formula, symmetry, theory, La 5d PDOS at E_F (states/eV/La atom), La 4f PDOS at E_F (states/eV/La atom), Ir 5d PDOS at E_F (states/eV/Ir atom), Pd 4d PDOS at E_F (states/eV/Pd atom), Sn 5s PDOS at E_F (states/eV/Sn atom), Sn 5p PDOS at E_F (states/eV/Sn atom)
La2Ir3PdSn4, P-4m2, r²SCAN, 0.77, 0.086, 0.64, 0.38, 0.049, 0.41